Q: What does r²SCAN+rVV10 give for the etch step (*N)2SiF2 + H(g) → (*N)SiHF2 + *N• (H• breaking the Si-N back bond, from the Si side; once the site has reacted with 1 HF; the site also has a dative bond to *NH2) on β-Si3N4(0001) with 6.0 NH2 and 6.0 NH per nm² (1.50 nm² cell)?
A: The Bader charge of the reacting N atom in the activated complex is -1.87 e, the Bader charge of the reacting Si atom in the activated complex is 3.21 e and the Bader charge of the reacting H atom in the activated complex is -0.65 e.